Calculated properties

crystal & space group & system & theory & remark & result \\
\hline
monoclinic HfO2 & P21/c & Nb on Hf's site next to a vacancy of Hf, charge -3, atom: O with 2 Hf at 1.93 to 2.00 Å, 2.1 Å from the defect & HSE06 ΔSCF on r2SCAN geometries & such values missed their lab check & core-level O 1s binding-energy shift (relative to the same site in the perfect crystal) -1.67 eV; core-level O 1s binding-energy shift (relative to the mean over O's sites in the perfect crystal) -1.93 eV \\
zircon (ZrSiO4) & - & V_Zr–F_O center, charge 0, spin 1/2, about C1 symmetry, nucleus: O with 1 Si at 1.63 Å and 2 Zr at 2.13 to 2.29 Å, 2.84 Å from the atom with the most spin & DD-PBE0 on HSE06 geometries & this charge is never the stable one & isotropic ¹⁷O hyperfine coupling a -4.07 MHz; axial ¹⁷O hyperfine coupling b (A∥ = a + 2b) -3.83 MHz; net spin on the atom (in its Voronoi cell) 0.019 electrons \\
α-Al2O3 & R-3c, #167 & H_i–Zn_Al center, charge -1, spin 1/2, about C3 symmetry, nucleus: Al with 6 O at 1.86 to 1.98 Å, 2.79 Å from the atom with the most spin, mean of 6 alike & DD-PBE0 on HSE06 geometries & this charge is never the stable one & quadrupole coupling eQVzz/h of ²⁷Al -3.93 MHz; net spin on the atom (in its Voronoi cell) -0.001 electrons \\
e + WFCl4 → F + WCl4+ + 2e (dissociative ionization, gas phase) & - & - & CCSD(T)//ωB97X-D3(BJ) & not checked against measurements & thermochemical threshold energy at 0 K 12.42 eV \\